GGA-PBEsol gives a Fe interstitial (Fe_i) in α-Al2O3 in #167 (+3 charge state with 1 unpaired e⁻) a distance from Fe to O (the 4 nearest O) of 1.89 Å, a distance from Fe to O (the 5th to 6th nearest O) of 1.91 Å and a distance from Fe to Al (the 2 nearest Al) of 2.26 Å.